transition-state theory on optB88-vdW//r2SCAN+rVV10 run on wurtzite CoO(0001) with 5.7 bridging OH per nm² (a model of cobalt's native oxide), reaction O-H* + Hf(NMe2)4 → O-Hf(NMe2)3* + HNMe2 (Hf(NMe2)4 = tetrakis(dimethylamido)hafnium) at a full inhibitor layer of ethanol (bound by EtOH + OH* → C2H5O* + H2O; 5.7 per nm²), less one molecule per cell,, 1.40 nm² cell, gas at 10 Pa (remark: not checked against measurements; this method nearly closes the oxide's gap; with estimated vibrations) finished: log10 of net reaction events per site per second at 150 °C, disregarding competing reactions = -16.0, log10 of net reaction events per site per second at 250 °C, disregarding competing reactions = -13.9, log10 of net reaction events per site per second at 350 °C, disregarding competing reactions = -12.5
transition-state theory on optB88-vdW//r2SCAN+rVV10 run on a-HfO2 (6.7 OH/nm²), reaction O-H* + HfCp(NMe2)3 → O-Hf(C5H5)(NMe2)2* + HNMe2 (HfCp(NMe2)3 = (cyclopentadienyl)tris(dimethylamido)hafnium) at a full inhibitor layer of 1-octanethiol (bound by OctSH + OH* → C8H17S* + H2O; 4.2 per nm²), less one molecule per cell,, lateral cell area 1.19 nm², under 10 Pa of gas (remark: not checked against measurements; a spectator ligand has slipped on or left its metal; a surface atom is drawn up, over an unknown barrier; from a constrained structure, not a true saddle; one patch of a glass that a learned potential made; the separated products may be too high; the top may be a constrained point on the way into the layer; with estimated vibrations) finished: log10 of net reaction events per site per second at 150 °C, disregarding competing reactions = -19.2, log10 of net reaction events per site per second at 250 °C, disregarding competing reactions = -16.9, log10 of net reaction events per site per second at 350 °C, disregarding competing reactions = -15.4
transition-state theory on optB88-vdW//r2SCAN+rVV10 run on TiN(100) (clean surface), reaction [C5H7N2]* + Ru(tmm)(CO)3 → [C5H7N2]Ru(tmm)(CO)2* + CO (Ru(tmm)(CO)3 = tricarbonyl(trimethylenemethane)ruthenium) at a full inhibitor layer of 1,3-dimethylimidazol-2-ylidene (bound by IMe → C5H7N2* + ½ H2; 3.4 per nm²), lateral cell area 1.78 nm², under 10 Pa of gas (remark: not checked against measurements; from a constrained structure, not a true saddle; its electronic state is in doubt; the final products' energy is unknown; with estimated vibrations) finished: log10 of net reaction events per site per second at 150 °C, disregarding competing reactions = -41.0, log10 of net reaction events per site per second at 250 °C, disregarding competing reactions = -33.6, log10 of net reaction events per site per second at 350 °C, disregarding competing reactions = -28.6
transition-state theory on r2SCAN+rVV10 run on model SiOCH: methylated a-SiO2, 2.8 Si-CH3 nm⁻², 1.4 OH nm⁻², reaction C4H7O2* + H2 → nPrCOOH + H* at a full inhibitor layer of butanoic acid (bound by nPrCOOH + OH* → C4H7O2* + H2O; 0.7 per nm²), lateral cell area 1.45 nm², under 10 Pa of gas (remark: this method missed its lab check on layers' densities and losses; one patch of a glass that a learned potential made; the slab may have a lower form) finished: log10 of net reaction events per site per second at 150 °C, disregarding competing reactions = -15.4, log10 of net reaction events per site per second at 250 °C, disregarding competing reactions = -12.0, log10 of net reaction events per site per second at 350 °C, disregarding competing reactions = -9.7, log10 of net reaction events per site per second at 450 °C, disregarding competing reactions = -8.1
transition-state theory on rev-vdW-DF2//r2SCAN+rVV10 run on clean Cu(111) surface, reaction C6H9* + H2 → BuCCH + H* at a full inhibitor layer of 1-hexyne (bound by BuCCH → C6H9* + ½ H2; 6.1 per nm²), lateral cell area 1.48 nm², under 10 Pa of gas (remark: r2SCAN+rVV10 missed its lab check on layers' densities and losses; a higher saddle may lie on the way; a lower path may exist) finished: log10 of net reaction events per site per second at 150 °C, disregarding competing reactions = -12.4, log10 of net reaction events per site per second at 250 °C, disregarding competing reactions = -9.5, log10 of net reaction events per site per second at 350 °C, disregarding competing reactions = -7.5, log10 of net reaction events per site per second at 450 °C, disregarding competing reactions = -6.0
transition-state theory on r2SCAN+rVV10 run on clean Ru(0001) surface, reaction Si(OH)(OtBu)3 → Si(OH)(OtBu)2* + OtBu* (Si(OH)(OtBu)3 = tris(tert-butoxy)(hydroxy)silane) at a full inhibitor layer of aniline (bound by aniline → C6H6N* + ½ H2; 1.9 per nm²), lateral cell area 1.57 nm², under 10 Pa of gas (remark: not checked against measurements; from a constrained structure, not a true saddle; the final products' energy is unknown; the inhibitors move aside, over an unknown barrier; with estimated vibrations) finished: log10 of net reaction events per site per second at 150 °C, disregarding competing reactions = -35.4, log10 of net reaction events per site per second at 250 °C, disregarding competing reactions = -27.9, log10 of net reaction events per site per second at 350 °C, disregarding competing reactions = -24.1
transition-state theory on r2SCAN+rVV10 run on clean W(110) surface, reaction [C6H12BO2]* + HfCl4 → Cl* + [C6H12BO2]HfCl3* at a full inhibitor layer of pinacolborane (bound by HBpin → BC6H12O2* + ½ H2; 2.7 per nm²), lateral cell area 1.48 nm², under 10 Pa of gas (remark: not checked against measurements; from a constrained structure, not a true saddle; the top may be a constrained point on the way into the layer; with estimated vibrations) finished: log10 of net reaction events per site per second at 150 °C, disregarding competing reactions = -20.4, log10 of net reaction events per site per second at 250 °C, disregarding competing reactions = -16.7, log10 of net reaction events per site per second at 350 °C, disregarding competing reactions = -14.2
transition-state theory on ωB97M-V//r2SCAN+rVV10 run on amorphous Al2O3 with 7.2 OH per nm², reaction O-[C10H23Si]* + MoO2Cl2 → O-MoOCl2(O[C10H23Si])* at a full inhibitor layer of (dimethylamino)dimethyl(octyl)silane (bound by SiMe2(nOct)(NMe2) + H* → SiC10H23* + C2H7N; 2.7 per nm²), 1.11 nm² cell, gas at 10 Pa (remark: not checked against measurements; an unconfirmed saddle; one patch of a glass that a learned potential made; the product can fall back, so it assumes a further step that takes 1 s; the slab has a lower form; with estimated vibrations) finished: log10 of net reaction events per site per second at 250 °C, disregarding competing reactions = -8.8, log10 of net reaction events per site per second at 400 °C, disregarding competing reactions = -7.9, log10 of net reaction events per site per second at 550 °C, disregarding competing reactions = -9.1
transition-state theory on optB88-vdW//r2SCAN+rVV10 run on clean Co(0001) surface, reaction Hf(NMe2)4 → C8H23HfN4* + H* (by C-H scission; Hf(NMe2)4 = tetrakis(dimethylamido)hafnium) at a full inhibitor layer of butanal (bound by butanal → C4H7O* + ½ H2; 6.1 per nm²), less one molecule per cell,, lateral cell area 1.47 nm², under 10 Pa of gas (remark: not checked against measurements; a product has no bond to the surface, and might desorb; an unconfirmed saddle; assumes that the H is carried off; the inhibitors move aside, over an unknown barrier; the reference layer relaxed to a lower form; with estimated vibrations) finished: log10 of net reaction events per site per second at 150 °C, disregarding competing reactions = -17.2, log10 of net reaction events per site per second at 250 °C, disregarding competing reactions = -15.0, log10 of net reaction events per site per second at 350 °C, disregarding competing reactions = -13.4
transition-state theory on HSE06-D3(BJ)//r2SCAN+rVV10 run on hydroxylated rutile SnO2(110) carrying 4.7 terminal OH per nm² and 4.7 bridging OH per nm², reaction Ru(tmm)(CO)3 → Ru(tmm)(CO)2* + CO (Ru(tmm)(CO)3 = tricarbonyl(trimethylenemethane)ruthenium) at a full inhibitor layer of (dimethylamino)trimethylsilane (bound by SiMe3(NMe2) + H* → SiC3H9* + C2H7N; 2.3 per nm²), less one molecule per cell,, lateral cell area 1.29 nm², under 10 Pa of gas (remark: not checked against measurements; an unconfirmed saddle; sensitive to the slab's thickness; with estimated vibrations) finished: log10 of net reaction events per site per second at 150 °C, disregarding competing reactions = -13.5, log10 of net reaction events per site per second at 250 °C, disregarding competing reactions = -10.9, log10 of net reaction events per site per second at 350 °C, disregarding competing reactions = -9.1
transition-state theory on HSE06-D3(BJ)//r2SCAN+rVV10 run on amorphous MoO3 slab with a surface OH density of 4.1 per nm², modeling the native oxide on molybdenum, reaction Hf(NMe2)4 → Hf(NMe2)3* + NMe2* (Hf(NMe2)4 = tetrakis(dimethylamido)hafnium) at a full inhibitor layer of bis(dimethylamino)dimethylsilane (bound by SiMe2(NMe2)2 + H* → SiC4H12N* + C2H7N; 2.0 per nm²), less one molecule per cell,, lateral cell area 1.46 nm², under 10 Pa of gas (remark: not checked against measurements; from a constrained structure, not a true saddle; in the adsorbed product the ligand only bridges to the surface; its electronic state is in doubt; no saddle was found; one patch of a glass that a learned potential made; the product can fall back, so it assumes a further step that takes 1 s; with estimated vibrations) finished: log10 of net reaction events per site per second at 150 °C, disregarding competing reactions = -7.5, log10 of net reaction events per site per second at 250 °C, disregarding competing reactions = -6.0, log10 of net reaction events per site per second at 350 °C, disregarding competing reactions = -6.5
transition-state theory on rev-vdW-DF2//r2SCAN+rVV10 run on OH-terminated disordered RuO2 layer on Ru(0001) at 3.8 OH/nm², modelling native ruthenium oxide, reaction Mo(NtBu)2(NMe2)2 → Mo(NtBu)2(NMe2)* + NMe2* (Mo(NtBu)2(NMe2)2 = bis(tert-butylimido)bis(dimethylamido)molybdenum), lateral cell area 1.57 nm², under 10 Pa of gas (remark: this method missed its lab check on sticking probabilities; a structure isn't fully relaxed; includes a change of the surface's moments; its electronic state is in doubt; one patch of a glass that a learned potential made; the product can fall back, so it assumes a further step that takes 1 s; with estimated vibrations) finished: log10 of net reaction events per site per second at 150 °C, disregarding competing reactions = -9.6, log10 of net reaction events per site per second at 250 °C, disregarding competing reactions = -5.5, log10 of net reaction events per site per second at 350 °C, disregarding competing reactions = -4.3, log10 of net reaction events per site per second at 450 °C, disregarding competing reactions = -5.4
transition-state theory on optB88-vdW//r2SCAN+rVV10 run on clean Mo(110) surface, reaction Si(NCO)4 → Si(NCO)3* + NCO* at a full inhibitor layer of aniline (bound by aniline → C6H6N* + ½ H2; 2.6 per nm²), less one molecule per cell,, lateral cell area 1.54 nm², under 10 Pa of gas (remark: not checked against measurements; the product can fall back, so it assumes a further step that takes 1 s; with estimated vibrations) finished: log10 of net reaction events per site per second at 150 °C, disregarding competing reactions = 1.3, log10 of net reaction events per site per second at 250 °C, disregarding competing reactions = 1.1, log10 of net reaction events per site per second at 350 °C, disregarding competing reactions = 0.9